{"compound": "AlAu", "space_group": "P-6m2", "method": "DFT-PBEsol", "remark": "without LO-TO splitting", "ω_max(Γ) [cm⁻¹]": 242}